DFT results

[r2SCAN] Pt4IrNb5 in No. 123: elastic constant C11 = 463 GPa, elastic constant C12 = 108 GPa, elastic constant C13 = 170 GPa, elastic constant C33 = 449 GPa, elastic constant C44 = 153 GPa, elastic constant C66 = 52.3 GPa